We ran r2SCAN on MgFeGa (P4/nmm) and found that its nearest neighbours (Fe–Ga) is 2.52 Å and its nearest neighbours (Mg–Ga) is 2.74 Å.

When AuInGeSe3 (Cmcm) is calculated with r2SCAN, the nearest neighbours (Au–Se) is 2.46 Å, the nearest neighbours (Ge–Se) is 2.64 Å and the nearest neighbours (In–Se) is 2.74 Å.

We ran r2SCAN on AcRu2B2 (Fddd) and found that its nearest neighbours (Ru–B) is 2.13 Å and its nearest neighbours (Ac–B) is 3.07 Å.

We ran r2SCAN+U on trigonal NaTlWF6 (P-31c, No. 163) and found that its nearest neighbours (W–F) is 1.98 Å, its nearest neighbours (Na–F) is 2.31 Å and its nearest neighbours (Tl–F) is 2.79 Å.

When ScAl3 (R-3m) is calculated with r2SCAN, the nearest neighbours (Al–Al) is 2.76 Å and the nearest neighbours (Sc–Al) is 2.87 Å.

We ran r2SCAN on monoclinic CoRh6Pt2 (C2/m, No. 12) and found that its nearest neighbours (Co–Rh) is 2.66 Å, its nearest neighbours (Rh–Pt) is 2.66 Å and its nearest neighbours (Rh–Rh) is 2.66 Å.

When tetragonal Pd3PtCu4 (P4/mmm, No. 123) is calculated with r2SCAN, the nearest neighbours (Pd–Cu) is 2.60 Å and the nearest neighbours (Pt–Cu) is 2.62 Å.

We ran r2SCAN on tetragonal Ti5MoRu4 (P4/mmm, No. 123) and found that its nearest neighbours (Ti–Ru) is 2.64 Å and its nearest neighbours (Ti–Mo) is 2.70 Å.

When triclinic C13H21NO2 (P-1, No. 2) is calculated with r2SCAN+rVV10, the nearest neighbours (H–N) is 1.04 Å, the nearest neighbours (C–H) is 1.08 Å, the nearest neighbours (C–O) is 1.26 Å and the nearest neighbours (C–C) is 1.39 Å.

We ran r2SCAN+U on triclinic FeGe(BO3)2 (P-1, No. 2) and found that its nearest neighbours (B–O) is 1.37 Å, its nearest neighbours (Ge–O) is 1.89 Å and its nearest neighbours (Fe–O) is 2.15 Å.

When orthorhombic Y2ScCuAl3Ge2 (Amm2, No. 38) is calculated with r2SCAN, the nearest neighbours (Cu–Al) is 2.57 Å, the nearest neighbours (Al–Ge) is 2.67 Å, the nearest neighbours (Sc–Cu) is 2.69 Å and the nearest neighbours (Y–Cu) is 2.84 Å.

We ran r2SCAN on hexagonal Ca3Au5 (P-62m, No. 189) and found that its nearest neighbours (Au–Au) is 2.86 Å and its nearest neighbours (Ca–Au) is 3.03 Å.

When monoclinic Sr2Pb3SnSe6 (C2/m, No. 12) is calculated with r2SCAN+rVV10, the nearest neighbours (Sn–Se) is 3.03 Å, the nearest neighbours (Pb–Se) is 3.07 Å and the nearest neighbours (Sr–Se) is 3.07 Å.

When Mg2WMoO6 (P21/c) is calculated with r2SCAN+U, the nearest neighbours (W–O) is 1.92 Å, the nearest neighbours (Mg–O) is 2.02 Å and the nearest neighbours (Mo–O) is 2.10 Å.

We ran r2SCAN+rVV10 on triclinic C18H12Br2F4N2 (P-1, No. 2) and found that its nearest neighbours (C–H) is 1.08 Å, its nearest neighbours (C–F) is 1.33 Å, its nearest neighbours (C–N) is 1.33 Å, its nearest neighbours (C–C) is 1.38 Å and its nearest neighbours (C–Br) is 1.87 Å.

We ran r2SCAN on orthorhombic YHf2ZrN4 (Imma, No. 74) and found that its nearest neighbours (Hf–N) is 2.24 Å, its nearest neighbours (Zr–N) is 2.35 Å and its nearest neighbours (Y–N) is 2.38 Å.

We ran r2SCAN+rVV10 on monoclinic BaPdCl6 (C2/c, No. 15) and found that its nearest neighbours (Pd–Cl) is 2.33 Å and its nearest neighbours (Ba–Cl) is 3.16 Å.

When Fr2GeF6 (P-3m1) is calculated with r2SCAN, the nearest neighbours (Ge–F) is 1.81 Å and the nearest neighbours (Fr–F) is 3.19 Å.

When monoclinic La3FeAu (C2/m, No. 12) is calculated with r2SCAN, the nearest neighbours (Fe–Fe) is 2.41 Å, the nearest neighbours (La–Fe) is 2.95 Å and the nearest neighbours (La–Au) is 3.08 Å.

We ran r2SCAN on hexagonal LaCo2Si (P63/mmc, No. 194) and found that its nearest neighbours (Co–Si) is 2.36 Å and its nearest neighbours (La–Co) is 2.79 Å.

When orthorhombic CsNpWO6 (Imma, No. 74) is calculated with r2SCAN+U, the nearest neighbours (W–O) is 1.91 Å, the nearest neighbours (Np–O) is 2.10 Å and the nearest neighbours (Cs–O) is 3.38 Å.

We ran r2SCAN+U on monoclinic La2CuFeO6 (C2/m, No. 12) and found that its nearest neighbours (Fe–O) is 1.96 Å, its nearest neighbours (Cu–O) is 1.99 Å and its nearest neighbours (La–O) is 2.41 Å.

When tetragonal Fr3BeH5 (I4/mcm, No. 140) is calculated with r2SCAN, the nearest neighbours (Be–H) is 1.48 Å and the nearest neighbours (Fr–H) is 3.01 Å.

We ran r2SCAN on tetragonal Ti5Mo4In (P4/mmm, No. 123) and found that its nearest neighbours (Ti–Mo) is 2.65 Å and its nearest neighbours (Ti–In) is 2.96 Å.

When monoclinic Y6InSe3 (P21/m, No. 11) is calculated with r2SCAN+rVV10, the nearest neighbours (Y–Se) is 2.78 Å and the nearest neighbours (Y–In) is 3.14 Å.

We ran r2SCAN on monoclinic YCoAl11 (C2/m, No. 12) and found that its nearest neighbours (Co–Al) is 2.53 Å, its nearest neighbours (Al–Al) is 2.55 Å and its nearest neighbours (Y–Al) is 3.22 Å.

We ran r2SCAN on tetragonal NdTbCu2O2Se2 (P4mm, No. 99) and found that its nearest neighbours (Tb–O) is 2.25 Å, its nearest neighbours (Nd–O) is 2.33 Å and its nearest neighbours (Cu–Se) is 2.49 Å.

We ran r2SCAN+rVV10 on monoclinic ordered TiSe1.5S0.5 (Pm, No. 6) and found that its nearest neighbours (Ti–S) is 2.41 Å and its nearest neighbours (Ti–Se) is 2.54 Å.

When cubic ZrPdCu4 (F-43m, No. 216) is calculated with r2SCAN, the nearest neighbours (Cu–Cu) is 2.41 Å, the nearest neighbours (Pd–Cu) is 2.84 Å and the nearest neighbours (Zr–Cu) is 2.85 Å.

When GdHCl (R-3m) is calculated with r2SCAN+rVV10, the nearest neighbours (Gd–H) is 2.23 Å and the nearest neighbours (Gd–Cl) is 2.78 Å.

When trigonal Pd2ZrO6 (P-31m, No. 162) is calculated with r2SCAN, the nearest neighbours (Pd–O) is 1.99 Å and the nearest neighbours (Zr–O) is 2.11 Å.

When orthorhombic CmNiPb (Pnma, No. 62) is calculated with r2SCAN, the nearest neighbours (Ni–Pb) is 2.66 Å and the nearest neighbours (Cm–Ni) is 2.95 Å.